DFT results

At the r²SCAN level, tetragonal Cu2 Ge4 Mo1 Ti1 [#99] shows a volume of 14.6 Å³/atom. At the r²SCAN level, LiSc2NbO6 [R3] shows a shear modulus (Hill average) of 65.68 GPa, a Young's modulus (Hill average) of 165.3 GPa, an elastic constant C11 of 245.7 GPa, an elastic constant C12 of 105.2 GPa and an elastic constant C13 of 49.86 GPa. At the HISS level, cubic C1 Mn3 Pd1 [#221] (remark: not the ground state) shows a theoretical band gap of 0.00 eV. According to DSH, monoclinic H3 Nb2 S6 Ta1 [#8] has a theoretical band gap of 2.58 eV. According to r²SCAN, WIr7 [Fm-3m] has an electron-phonon coupling constant λ of 0.343 and an electrons' mean free path at 300 K of 9.775 nm. According to SevenNet-l3i5 (machine-learned potential), HgTl2PbCl4 [C2/m] (-3% biaxial strain in the (100) plane, other dimensions held) (remark: doubtful: it relaxed to a cell whose proportions differ from the given one's by over 8%) has an energy relative to the unstrained cell of 3.591 meV/atom and a mean in-plane stress, positive in tension of -0.636 GPa. According to r²SCAN, tetragonal O5 P1 Sb1 [#129] has a density of 4.852 g/cm³, a mean distance to the nearest neighbour of 1.644 Å, a lattice constant a of 6.424 Å, a lattice constant c of 3.860 Å and a mean distance from Sb to its 5 nearest neighbours of 1.956 Å. At the MACE-MPA-0 (machine-learned potential) level, orthorhombic Fe1 Ga1 [#63] (remark: not the ground state; doubtful: it relaxed to a cell whose proportions differ from the given one's by over 8%) shows a lowest optical phonon at the zone centre (negative if imaginary) of -49.83 cm⁻¹.